DFT results

## inverse spinel MgAl2O4 (P4122), (110) surface plane
r2SCAN results
specific surface energy: 1.46 J/m^2
experiment: MgAl2O4 (spinel, Fd-3m): mean surface energy 1.8 J/m² (surface enthalpy, derived indirectly, oxide melt solution calorimetry)

## orthorhombic Sc2ZrGe3 (Pnma), (001) surface plane
r2SCAN results
specific surface energy: 1.22 J/m^2

## CsGaS2-mC16 (C2/c), (010) surface plane
r2SCAN results
E_vac − E_VBM: 4.91 eV

## monoclinic SbO(AsO4) (C2/c)
r²SCAN+rVV10 results
magnetic moment: 0.00 μB per atom

## hexagonal KPt3In (P63/mmc)
r2SCAN results
formation energy: -0.19 eV atom⁻¹

## rhombohedral Sr3Bi2Se6 (R-3m)
HSE06 results
computed smallest direct band-gap energy E_g,dir: 1.24 eV
computed E_g^SOC: 0.60 eV

## rhombohedral Ti3Nb2Ru2 (R-3m)
r2SCAN results
formation energy: -0.46 eV atom⁻¹

## tetragonal Ag2BeO4 (P4/nmm)
r²SCAN+rVV10 results
bulk modulus K: 123 GPa